First-principles data

Compound & Space group & System & Method & Remark & Result \\
\hline
Ir$_{3}$VY$_{2}$ & R-3m, No. 166 & neutral vanadium vacancy, relative to the pure elements, supercell of 24 atoms & r2SCAN+SOC & doubtful: it includes the strain energy of another functional's geometry & formation energy E$_{f}$ 2.2 eV \\
Au$_{7}$Zn & Fm-3m, No. 225 & aluminum substitutional on zinc, 1/4 substitution & LDA & doubtful: it includes the strain energy of another functional's geometry & substitution energy E$_{sub}$ -0.6 eV \\
AlCuMg$_{2}$ & - & slab cut parallel to the (0001) plane, ~13 Å thick, indexed on the ordered crystal's axes, outermost Mg replaced by Ca & HLE17 & - & DOS within ~0.2 eV of E$_{F}$ 0.498 states/eV per atom \\
CoFe$_{7}$ & Fm-3m, No. 225 & - & HISS & doubtful: it includes the strain energy of another functional's geometry & enthalpy of mixing ΔH$_{mix}$ with respect to pure Fm-3m iron and Fm-3m cobalt -1597 meV per atom \\